* Ga₂CuIr₂FeTi₂ (space group P4̄m2): MGGAC density of states N(E) averaged over approximately EF ± 0.2 eV 0.357 states/eV per atom